SCAN gives trigonal InGaAlP3 (P3m1, no. 156) (P3m1 order with 33% unlike pairs) a calculated band gap E_g of 1.26 eV.
HSE06 gives trigonal Sc2Ge2Te5 (P-3m1, no. 164) (+1.6% biaxial strain in the (10-10) plane, other dimensions held) a calculated band gap E_g of 1.08 eV.